DFT results

* the aqueous cleavage of the Si-N bond of Si(NH2)3-NHSiH3 (a cluster model of silicon nitride) by F⁻, 3 further explicit waters, etchant at 1 mol/L, associative path: ωB97M-V/SMD//B3LYP-D4 (remark: this method missed its lab check) Gibbs free energy of the reactant complex relative to the separated reactants at 25 °C 25.4 kJ mol⁻¹, ΔG_TS1 relative to the sum of the isolated reactants (Si–F bond making, T = 25 °C) 67.9 kJ mol⁻¹, ΔG(INT1, adduct) at 25 °C relative to separated reactants 49.9 kJ mol⁻¹, relative free energy of the second transition structure (H transfer) at 25 °C, with the sum of the isolated reactants set to zero 77.6 kJ mol⁻¹, second-intermediate free energy referenced to the free reactants (adduct, 25 °C) 72.3 kJ mol⁻¹, free energy of the third transition state (Si-N bond breaking) with respect to the isolated reactants at 25 °C 85.3 kJ mol⁻¹
* Mo native oxide, modeled as a-MoO₃ with 4.1 OH/nm², reaction O-H* + Hf(MeCp)2Me(OMe) → O-Hf(MeCp)2(OMe)* + CH4 (Hf(MeCp)2Me(OMe) = methoxo(methyl)bis(methylcyclopentadienyl)hafnium), 1.46 nm² cell, gas at 10 Pa: transition-state theory on r2SCAN+rVV10 (remark: this method missed its lab check on sticking probabilities; a lower, reacted state exists; an electron probably moves on adsorption; an upper limit; from a constrained structure, not a true saddle; one patch of a glass that a learned potential made; with estimated vibrations) log10 of the net rate per site in s⁻¹ at 150 °C, ignoring competing reactions -0.8, log10 of the net rate per site in s⁻¹ at 250 °C, ignoring competing reactions -1.5, log10 of the net rate per site in s⁻¹ at 350 °C, ignoring competing reactions -1.9, log10 of the net rate per site in s⁻¹ at 450 °C, ignoring competing reactions -2.1
* IL-type (ilmenite) CaZrO₃, stress-free: HSE06 on r2SCAN+rVV10 geometries (remark: not checked against measurements; the ilmenite-type cell's phonons weren't tested) relative energy (perovskite = 0) 37.6 meV per formula unit
* InAs (indium arsenide) in F4̄3m, Be on In's site at the antiphase boundary on (110), after sliding sideways from the ideal structure, charge -1: r²SCAN (remark: not checked against measurements; the reference site may not be converged) segregation energy at the site closest to the fault plane (negative = bound) 0.111 eV, segregation energy at the lowest-energy site near the fault (negative = bound) 0.041 eV
* SiHCl₃ adsorbed on the Ir(111) surface: detailed balance with unit sticking on optB88-vdW//rev-vdW-DF2 (remark: the same calculation in rev-vdW-DF2 missed its lab check on binding energies; some starts fell apart, so it may be short-lived) log10 of the desorption rate constant in s⁻¹ at 200 °C 10.4, log10 of the desorption rate constant in s⁻¹ at 300 °C 11.2, log10 of the desorption rate constant in s⁻¹ at 400 °C 11.8
* amorphous SiO2 with 4.1 OH per nm², reaction O-H* + Ru(cymene)(chd) → O-Ru(cymene)(chd·H)* (Ru(cymene)(chd) = (1,3-cyclohexadiene)(p-cymene)ruthenium), 1.45 nm² cell, gas at 10 Pa: transition-state theory on r2SCAN+rVV10 (remark: this method missed its lab check on sticking probabilities; a lower path may exist; one patch of a glass that a learned potential made; the saddle may be that of another motion; the slab has a lower form) activation energy for reaction out of the adsorbed state from the Arrhenius equation at 250 °C 0.66 eV, log10 of the pre-exponential factor for the reaction from the adsorbed state in s⁻¹ at 250 °C 12.0, log10[k(250 °C)/s⁻¹] for the adsorbed precursor state reacting 5.7, log10(k_−1/s⁻¹) for the reverse step at 250 °C 7.3, log10(forward TOF / s⁻¹) at 250 °C, without the back reaction 1.8
* Ti5Si3 in P63/mcm, Co on Si's site, rich limits set by the pure elements or spontaneous vacancies, ignoring other compounds: PBEsol on r2SCAN geometries (remark: not checked against measurements) dissolution energy of Co from bulk Co (Ti-rich) -0.19 eV, dissolution energy of Co from bulk Co (Si-rich) 2.04 eV
* am-InGaZnO₄ with a surface OH concentration of 6.9 per nm², N atom (in C6H18HfN3; bonded to 2 C and Hf, and to Ga of the surface) of the adsorbed product of the step O-H* + Hf(NMe2)4 → O-Hf(NMe2)3* + HNMe2, coverage 0.86 per nm²: r2SCAN+rVV10 (remark: one small patch, and a learned potential made the glass; the surface is metastable, as it has a lower form; the product may have lower forms) d(N–C) 1.47 Å, d(N–Hf) 2.28 Å, adsorbate–substrate bond distance d(N–Ga) 1.99 Å, height above the topmost non-hydrogen atom of the adsorbate-free surface 1.0 Å
* gas-phase electron–PdBr₂ collision process yielding the PdBr⁺ fragment ion, a neutral Br atom and 2 free electrons: B2GP-PLYP-D3(BJ)//ωB97X-D3(BJ) (remark: not checked against measurements; includes a large, rough spin-orbit shift) minimum energy thermochemically required for the reaction at 0 K 11.28 eV
* a (110) superlattice of rock-salt MgO and BeO, 2 and 1 cation planes in turn, stress-free, space group P21/m, pseudocubic axes a ≤ b: LDA (remark: not checked against measurements) length of lattice vector a 4.064 Å, unit-cell edge length b 4.064 Å, lattice constant c 4.256 Å, cell volume divided by the number of formula units 17.53 Å^3, largest deviation of α, β or γ from 90° 2.3 degrees
* gas-phase dissociative electron attachment e⁻ + Cu(acac)(PH3) → Cu(PH3) + acac⁻, acac: acetylacetonato: r2SCAN-D4//ωB97X-D3(BJ) (remark: not checked against measurements) minimum energy thermochemically required for the reaction at 0 K 1.67 eV
* zinc-blende AlAs in F4̄3m, selenium substitutional on arsenic, charge +1, no free-carrier scattering, 1e20 defects/cm³: PBEsol (partly with r2SCAN force constants) + T-matrix and Boltzmann transport (remark: the same calculation in r2SCAN missed its lab check on dopants that give free carriers; the defect's scattering is probably a little low; the change in the bonds probably reaches beyond the atoms calculated) average rate of phonon scattering by defects at 0.5 THz 0.00075 ns⁻¹, average rate of phonon scattering by defects at 1 THz 0.015 ns⁻¹, average rate of phonon scattering by defects at 1.5 THz 0.11 ns⁻¹, average rate of phonon scattering by defects at 2 THz 0.87 ns⁻¹, average rate of phonon scattering by defects at 3 THz 5.5 ns⁻¹, average rate of phonon scattering by defects at 4 THz 3.5 ns⁻¹
* H2 adsorbed on Al-terminated θ-CuAl2(001) precovered with 2.7 (Cp) per nm², 1.83 nm² cell: rev-vdW-DF2 (remark: this method missed its lab check on clean surfaces) Ead (negative = bound) -0.08 eV
* Cu (111), bare, reaction HfCp2Cl2 → Hf(C5H5)2Cl* + Cl* (HfCp2Cl2 = dichlorobis(cyclopentadienyl)hafnium) at a full inhibitor layer of acetylacetone (enol) (bound by Hacac → C5H7O2* + ½ H2; 2.7 per nm²), less one molecule per cell,, 1.48 nm² cell: rev-vdW-DF2//r2SCAN+rVV10 (remark: not checked against measurements; a lower path may exist; the inhibitors move aside, over an unknown barrier) ΔE‡ relative to the separated reactants -0.07 eV, activation energy from the adsorbed state 0.77 eV, ΔETS = ETS(with inhibitor) − ETS(without inhibitor), best site on each surface 0.15 eV
* uncoated Cu₂O(111) substrate, ordered monolayer of the thiol C6HF5S (R-SH → RS* + H*, R = pentafluorophenyl, H* on a surface anion), 3.23 molecules per nm², 2 per cell: r2SCAN+rVV10 on rev-vdW-DF2 geometries (remark: this kind of calculation missed its lab check; such changes were mostly too negative; a non-stoichiometric surface may be more stable; the molecules pull a cation off the surface, and may etch it) work function change upon coating (vacuum level shift, no band bending) 0.05 eV
* bare (0001)-oriented ruthenium surface, C atom (in C2H5S; bonded to 3 H and C) of the adsorbed product of the step EtSH → SEt* + H* (EtSH dissociates at a bond to H), coverage 0.99 per nm²: r2SCAN+rVV10 (remark: the product may have lower forms) d(C–H) 1.09 Å, C-C bond distance 1.51 Å, height above the topmost non-hydrogen atom of the adsorbate-free surface 3.8 Å
* β-ZrF₄ (100) facet, reaction Zr* + F* + CH3OH(g) → Zr(OCH3)* + HF(g) at a top Zr atom (originally bonded to 6 F), 1.54 nm² cell: RPBE//r2SCAN+rVV10 (remark: not checked against measurements) reaction energy of ligand uptake 0.14 eV
* Sc (single atom) / free-standing pristine 1L 1H-MoTe₂: rev-vdW-DF2 on r2SCAN+rVV10 geometries (remark: the same calculation in r2SCAN+rVV10 missed its lab check) Eb at the lowest-energy site, relative to the free atom (positive = bound) 3.45 eV, energy at the penetration transition state, referenced to the free atom -1.03 eV
* gaseous PtF⁻, singlet, anion of: platinum monofluoride: ωB97X-D3(BJ) zero-point energy 0.033 eV, harmonic frequency 538 1/cm
* Fd-3m Ge_(1−x)Sb_x with x = 1.85% (8.1×10²⁰ substitutional Sb atoms per cm³), periodic array of neutral dopants, at the undoped r2SCAN lattice, no spin-orbit coupling, conduction band edge taken at L: r²SCAN (remark: not checked against measurements) EF − EC (rigid-band approximation, undoped host at the same electron concentration) 0.436 eV, rigid-band DOS at EF of the host at the same n-type carrier concentration 5e+21 per eV per cm³
* interstitial O at the Σ7 (321)[-111] symmetric tilt grain boundary in CsCl-type NiAl, most stable site, one solute atom per 0.92 nm²: r²SCAN minimum O-Al distance from the solute 1.81 Å, minimum O-Ni distance from the solute 1.93 Å, volume of the Voronoi polyhedron around the O solute 9.3 Å^3
* H_i near the a-HfO₂/a-Al₂O₃ interface, 0.3 Å into the amorphous Al2O3 from interface 2, bonded to 1 O at charge +1, bonded to 2 Hf at charge -1: HSE06 (remark: one site in one model; shallow levels aren't counted; its depth differs with its charge) most stable defect charge state with the Fermi energy at the amorphous HfO₂ valence-band edge 1 e, thermodynamically stable charge state for EF at the a-HfO₂ CBM -1 e
* clean Si(001)-(2×1) surface, band of the torsion of SiH2 bonded to Si (mixed with the motion of the slab's own bonds; the lower in wavenumber of 2 such; one mode per cell) at the reacting site after the step Si2H6(g) → Si2H5* + H* (at the two atoms of one dimer (bare Si and bare Ge)), 2.4 nm² cell: rev-vdW-DF2 (remark: not checked against measurements; the product may have lower forms; less sure, as it couples to atoms that were held) integrated IR absorption intensity per cell, polarised along the surface normal 0.1 km/mol
* Lu adatom on the CrB-type LuSi(001) surface with mixed Lu/Si termination, ideal cut: RPBE + transition-state theory with r2SCAN vibrations (remark: the same calculation in r2SCAN missed its lab check on pure metals' adatoms; this ideal face wouldn't be stable in equilibrium) log10 of the defect diffusion coefficient along [100] in cm²/s at 300 °C -14.4, log10 of the surface diffusion coefficient for mass transport times layer thickness, δD_s in cm³/s, at 100 °C along [100] for the stoichiometric crystal -48.5, log10 of the surface diffusion coefficient for mass transport times layer thickness, δD_s in cm³/s, at 300 °C along [100] for the stoichiometric crystal -34.9, log10 of the surface diffusion coefficient for mass transport times layer thickness, δD_s in cm³/s, at 400 °C along [100] for the stoichiometric crystal -31.1